First-principles data

rhombohedral Al5NAs2P2 (R3m, No. 160) by rVV10 -> ΔHf -0.54 eV/atom
cubic LiTiIrSn (F-43m, No. 216) by HSE06 hybrid DFT -> ΔHf -0.85 eV/atom
Os2Ni9As (P4/mmm) by DFT (PBEsol) -> ΔHf 0.07 eV/atom
rhombohedral RhCu5 (R32, No. 155) by HSE06 hybrid DFT -> ΔHf 0.02 eV/atom
rhombohedral GaAl3P3As (R3m, No. 160) by MACE-MPA-0 (machine-learned potential) -> ΔHf -0.55 eV/atom
tetragonal TiCo3Al2 (P4/mmm, No. 123) by MACE-MPA-0 (machine-learned potential) -> ΔHf -0.55 eV/atom
tetragonal AgAlSiSe4 (I-4, No. 82) by r2SCAN meta-GGA -> ΔHf -0.64 eV/atom
Li3ReH6 (Fm-3m) by SCAN (remark: doubtful: it includes the strain energy of another functional's geometry) -> ΔHf -0.12 eV/atom
tetragonal Au4Cu4Ge (I4/mmm, No. 139) by DFT (PBEsol) -> ΔHf 0.02 eV/atom
orthorhombic Zr3SiO (Cmcm, No. 63) by SCAN+rVV10 (remark: doubtful: it includes the strain energy of another functional's geometry) -> ΔHf -1.69 eV/atom
trigonal CdGeTeO6 (P312, No. 149) by r2SCAN-L -> ΔHf -1.39 eV/atom
FeIrSe3 (Cmc21) by BLYP (remark: doubtful: it includes the strain energy of another functional's geometry) -> ΔHf 0.08 eV/atom